RuBaH8 (#119) / r2SCAN / computed minimum direct band gap: 3.71 eV
MgSrSi (#62) / r2SCAN / density ρ: 3.05 g/cm3 / E_compound − E_competing phases: 12 meV per atom / E_coh: 3.19 eV per atom
MoWSi4N8 (#187) / r2SCAN+rVV10 / heat of formation: -1.2 eV per atom
Cs2TiI6 (Fm-3m), temperature: 300, carriers: electrons, doping: 19 / r2SCAN / conduction-band deformation potential: 0.2 eV / high-frequency dielectric constant used as input to AMSET: 4.6 / static dielectric constant ε_s (AMSET input): 8.8 / effective PO phonon energy ħω_PO: 15 meV / longitudinal modulus used as AMSET input: 17 GPa
MnF3 (C2221) / r2SCAN+U / net magnetic moment μ: 1.0 μB per atom
Rb2W2NCl5 (P4/mmm) / r2SCAN+U+rVV10 / density ρ: 5.30 g/cm3 / E_compound − E_competing phases: 375 meV per atom
MoVF6 (#148) / r2SCAN+U / atomic volume: 13 Å3/atom
Al2SrSe2S2 (#5) / HSE06 / computed E_g: 4.4 eV